DFT results

At the TASK level, Mg2AgInS4 [I-42m] shows a hole mass (harmonic mean over directions) of 0.794 m_e.